Calculated properties

With HSE06 + spin-orbit coupling, we obtain for the ZnMgSe (Zn fraction 0.75)/HgMgS (Hg fraction 0.6875) heterojunction, pseudomorphic on GaAs(001) a conduction band lineup (Hg0.6875Mg0.3125S measured from Zn0.75Mg0.25Se) of -1.30 eV, a valence band lineup (Zn0.75Mg0.25Se measured from Hg0.6875Mg0.3125S) of 0.0460 eV, a computed band gap Eg of Zn0.75Mg0.25Se of 2.54 eV and a computed band gap Eg of Hg0.6875Mg0.3125S of 1.29 eV. Calculations on Ra3Lu4O9 (R-3m) with DFT (r2SCAN) yield an ion-clamped dielectric constant (r²SCAN) of 4.12.